compound & symmetry & case & theory & remark & result \\
\hline
α-aluminum(III) oxide & - & Hf-on-Al substitution complexed with a C-on-Al substitution, charge +2, C3 symmetry, local vibrational mode: the highest of 2, 2-fold degenerate & HSE06 at r²SCAN's lattice & its lab check passed, but had no case like this & harmonic vibrational wavenumber 1448 cm^-1 \\
monoclinic HfO2 & P21/c & Br on O's site, on the O site with 3 Hf neighbours at a mean 2.08 Å, net spin 1 μB at charge +2 and 0 μB at charge +1 & HSE06 hybrid DFT & it has rearranged away from the named sites; one charge is never the lowest (negative U) & generalised configuration coordinate offset ΔQ between the +2 and +1 charge states 4.23 amu^½ Å; maximum atomic displacement between charge states +2 and +1 0.32 Å \\
rutile-structured TiO$_{2}$ with 2 lanthanum substituted for titanium and 1 missing oxygen atom per 8 formula units & - & lowest-energy ordering identified, epitaxial (001) film strained biaxially by -2%, P1, parent rutile axes with a ≤ b & r²SCAN+rVV10 & not checked against measurements; the rutile cell is partly reconstructed; undoped rutile TiO2 comes out much too soft; includes local shifts around the defects & site-averaged Ti polar displacement δ$_{a}$ 0.020 Å; average polar displacement of Ti along b 0.006 Å; polar displacement parallel to c averaged over titanium sites 0.063 Å; ionic polarization calculated from formal charges 10.1 μC cm⁻² \\
surface reaction SiH$_{2}$I$_{2}$_ad → SiH$_{2}$I_ad + I_ad on Si-terminated MoSi$_{2}$(112) (tetragonal phase) in the presence of 12.1 coadsorbed O per nm² & - & surface cell area 1.24 nm² & r²SCAN+rVV10//rev-vdW-DF2 & the same calculation in rev-vdW-DF2 missed its lab check on clean surfaces' barriers; the layer has a lower arrangement that the search missed; the barrier may be too high, as the path starts above the reactants' lowest state; the surface itself rearranges; the layer rearranges into a higher form than its reference, and a lower one may exist; may include a further rebuilding of the surface; it binds differently on the clean surface & TS energy shift, covered minus clean surface, gas-referenced 3.08 eV \\
CuAu-ordered AlGaAs$_{2}$ & - & Sn-on-Ga substitution, ordered phase of the alloy & HSE06 hybrid DFT & a further charge may be stable; this method missed its lab check & most positive stable charge 1 e; lowest stable charge state q 0.00 e \\
bare TiSi$_{2}$(001) in the C54 phase & - & reaction Ru(cymene)(chd) → Ru(cymene)* + chd* (with further changes of bonds; Ru(cymene)(chd) = (1,3-cyclohexadiene)(p-cymene)ruthenium), 1.57 nm² supercell & RPBE//r²SCAN+rVV10 & r2SCAN+rVV10 missed its lab check on barriers; a higher saddle may lie on the way; the slab has a lower form & ΔE$_{TS}$ (vs. separated reactants) -0.24 eV \\
CoBr + CO dissociation channel of the isolated CoBr(CO) molecule & - & - & B2GP-PLYP-D3(BJ)//ωB97X-D3(BJ) & not checked against measurements; spin-contaminated; an electronic state is unsure & bond dissociation energy at 0 K 2.68 eV \\
gas-phase abstraction Ru(cymene)(tmm) + CH3 → Ru(cyclo[C(C(CH3)2)CHCHC(CH3)CHCH])(tmm) + CH4 & - & cymene: p-cymene, tmm: trimethylenemethane & ωB97X-D3(BJ) & - & partial atomic charge (Hirshfeld) on Ru in product 1 0.34 e; C-H bond length in the second product (bond formed by the reaction) 1.10 Å; MBO(C–H) for the new bond in the second product 1.00; Hirshfeld (stockholder) charge on the second product's C atom -0.17 e \\
gaseous ZrCl3(hfac) & - & hfac: hexafluoroacetylacetonato & PBE0-D3(BJ) & - & min. d(Zr-Cl) (central atom–ligand) 2.328 Å; longest Zr-Cl bond length, centre to ligand 2.343 Å; min. d(Zr-O) (central atom–ligand) 2.099 Å; longest Zr-O bond length, centre to ligand 2.186 Å; IAO net atomic charge on the central zirconium atom 1.40 e; q(Zr) of the central atom from Bader analysis 2.50 e \\
amorphous InGaZnO$_{4}$ quenched at 3 K/ps & - & In atom (bonded to 5 O; 3.73 Å from the defect) at interstitial H (charge -1; as H on metal; nearest metals Zn at 1.6 Å, Zn at 1.8 Å, Ga at 3.0 Å, Zn at 3.4 Å and Zn at 3.4 Å) & HSE06 on r²SCAN geometries & such values missed their lab check, which had only other elements; a learned potential made the glass; usually not the lowest form at this charge; includes a lasting rearrangement of the glass & ¹¹⁵In NQCC (C_Q) 223 MHz \\
the aqueous oxidation of the Ge-Si bond of GeH2(SiH3)-SiH3 (a cluster model of SiGe) by H2O2 with HCl & - & 3 further explicit waters, etchant at 1 mol/L, its parts already together, one-step oxidation & LC-ωPBE-D3(BJ)/SMD//B3LYP-D4 & this method missed its lab check & ΔG$_{RC}$ relative to isolated reactants (T = 25 °C) 28.7 kJ/mol; Gibbs energy of the transition state relative to the separated reactants (Ge-O forms, Si-O forms, Ge-Si breaks, O-O breaks and H transfer, 25 °C) 163.4 kJ/mol; relative Gibbs energy of the post-reaction complex (25 °C, separated reactants as zero) -419.1 kJ/mol \\
the second transition state in the aqueous cleavage of the Ga-O bond of [Ga(OH)3-OSi(OH)3]⁻ (a cluster model of a silicate of Ga) by F⁻ & - & 3 further explicit waters, etchant at 1 mol/L, a path on which the metal first binds the new group; at this point: Ga-O breaks & ωB97M-V/SMD//B3LYP-D4 & continuum solvation is poor at so high a charge & Ga(central)–O(leaving) Wiberg index 0.12; IAO net charge q(Ga) of the central atom 1.34 e; net atomic charge of the leaving O from IAO population analysis -1.04 e \\
substitutional V on the W site in freestanding monolayer 2H-WTe$_{2}$ & - & - & HSE06 hybrid DFT & such values missed their lab check & acceptor ionization energy (-1/0) 0.56 eV; (-1/0) thermodynamic transition level below the conduction band edge 0.97 eV; charge-state transition energy E(0/-1) on the absolute vacuum scale -4.44 eV \\
Pt-doped Cu(100) (one substitutional dopant, site 3.6 Å below the surface) & - & - & BEEF-vdW on rescaled rev-vdW-DF2 geometries & the same calculation in rev-vdW-DF2 missed its lab check on pure metals & Pt_Cu defect formation energy with chemical potentials from solid Pt and solid Cu -0.58 eV; segregation energy ΔE$_{seg}$ referenced to a like site 5.4 Å beneath the surface (negative values favour this site) 0.01 eV \\
third transition state in the aqueous cleavage of the Zr-O bond of Zr(OH)3-OSi(OH)3 (a cluster model of a silicate of Zr) by HCl & - & 3 further explicit waters, etchant at 1 mol/L, its parts already together, a path on which the metal first binds the new group; at this point: Zr-O breaks & B3LYP-D4/C-PCM & the vibrations don't confirm a saddle & Zr(central)–O(leaving) bond length 3.391 Å; imaginary-mode frequency ν$_{i}$ (magnitude) 29 cm^-1 \\
missing O atom near the interface of an Al$_{2}$O$_{3}$ film on GaN(0001) & - & 4.7 Å into the amorphous Al2O3 from interface 2, the N face, (000-1), of GaN against Al2O3, total charge +1, reaction: H in the O vacancy → the vacancy + H on a nearby anion & r²SCAN + harmonic transition-state theory & one path at one site in one model; only H's modes are counted; no tunnelling; not checked against measurements & forward H/D kinetic isotope effect at 125 °C 1.4; forward H/D kinetic isotope effect at 400 °C 1.4; ratio of reverse rate constants for H and D, k$_{r}$(H)/k$_{r}$(D), at 125 °C 3.7; ratio of reverse rate constants for H and D, k$_{r}$(H)/k$_{r}$(D), at 400 °C 2.3 \\